DFT results

r2SCAN gives Mg2HgCdS4 (I-42m) (at 300 K) a median phonon MFP for thermal transport of 17 nm, a median group velocity v$_g$ of the heat carriers of 2.4 km/s and a κ-weighted median phonon relaxation time of 7.4 ps.
r2SCAN gives CaHgO$_2$ (R-3m) a phonon free energy at 50 K of 51 meV atom⁻¹, a phonon free energy at 100 K of 48 meV atom⁻¹, a phonon free energy at 200 K of 33 meV atom⁻¹, a phonon free energy at 298 K of 9 meV atom⁻¹, a phonon free energy at 600 K of -103 meV atom⁻¹ and a phonon free energy at 1000 K of -308 meV atom⁻¹.
r2SCAN + SOC predicts that Sr2Ag2ZrS5 (C2/m) (remark: The undoped crystal's own electrons and holes change the coefficient by 10 μV/K or more up to 10¹⁸ per cm³ at 600 K and up to 10¹⁹ at 900 K, and the second set's often at heavier doping and lower temperature too. Those values, of which some even have their sign reversed, hang on the gap, and on giving electrons and holes the same relaxation time. r2SCAN usually makes a gap too narrow. HSE06 gives these bands a gap of 1.16 eV) has an intrinsic Seebeck coefficient along the least conductive principal axis at 300 K of 57 μV/K, an intrinsic Seebeck coefficient along the least conductive principal axis at 600 K of 50 μV/K and an intrinsic Seebeck coefficient along the least conductive principal axis at 900 K of 85 μV/K.
r2SCAN gives Rb$_2$ZnH$_4$ (Pnma) a phonon free energy at 50 K of 99 meV atom⁻¹, a phonon free energy at 100 K of 95 meV atom⁻¹, a phonon free energy at 200 K of 79 meV atom⁻¹, a phonon free energy at 298 K of 57 meV atom⁻¹, a phonon free energy at 600 K of -42 meV atom⁻¹ and a phonon free energy at 1000 K of -222 meV atom⁻¹.